amorphous oxide with a metal composition of In:Ga:Zn = 1:3:6, H atom (of a hydroxyl; nearest O at 0.984 and 1.87 Å; its O has Ga at 1.92 Å (which has 3 O), Zn at 2.09 Å (4 O), Zn at 2.11 Å (4 O)) at an O vacancy holding two H (charge +2; as one H on metal and a hydroxyl; the missing O was bonded to 1 Ga and 3 Zn; nearest metals Ga at 1.6 Å, Zn at 2.1 Å, Zn at 2.1 Å, Zn at 2.6 Å and In at 3.4 Å) | LAK on r²SCAN geometries (remark: such values missed their lab check, which had only other elements; a learned potential made the glass) | quadrupole coupling C_Q of ²H 0.240 MHz | field-gradient asymmetry η 0.05
amorphous In-Ga oxide (In:Ga = 2:1), H atom (neighbours Ga at 1.56 Å (which has 4 O), In at 2.09 Å (5 O); nearest O at 2.45 and 2.45 Å) at interstitial H (charge -1; as H on metal; nearest metals Ga at 1.6 Å, In at 2.1 Å, Ga at 3.0 Å, Ga at 3.1 Å and Ga at 3.4 Å) | HSE06 on r²SCAN geometries (remark: such values missed their lab check, which had only other elements; a learned potential made the glass; usually not the lowest form at this charge) | quadrupole coupling C_Q of ²H 0.096 MHz | field-gradient asymmetry η 0.09
amorphous oxide with a metal composition of In:Ga:Zn = 2:1:2, H atom (of a hydroxyl; nearest O at 0.981 and 2.99 Å; its O has In at 2.16 Å (which has 5 O), In at 2.22 Å (5 O), Zn at 2.33 Å (5 O); H at 1.68 Å) at two interstitial H from a split H2 (charge 0; as one H on metal and a hydroxyl; the metals nearest to either H are Zn at 1.6 Å, In at 2.7 Å, In at 2.8 Å, Zn at 2.8 Å and In at 3.1 Å) | DFT-r2SCAN (remark: such values missed their lab check, which had only other elements; a learned potential made the glass) | quadrupole coupling C_Q of ²H 0.255 MHz | field-gradient asymmetry η 0.04
amorphous indium-zinc oxide (2:1 In:Zn), H atom (neighbours Zn at 1.67 Å (which has 3 O), In at 2.04 Å (5 O); nearest O at 2.61 and 2.62 Å) at interstitial H (charge -1; as H on metal; nearest metals Zn at 1.7 Å, In at 2.0 Å, Zn at 2.5 Å, In at 3.1 Å and In at 3.3 Å) | HSE06 on r²SCAN geometries (remark: such values missed their lab check, which had only other elements; a learned potential made the glass; usually not the lowest form at this charge; includes a lasting rearrangement of the glass) | quadrupole coupling C_Q of ²H 0.053 MHz | field-gradient asymmetry η 0.30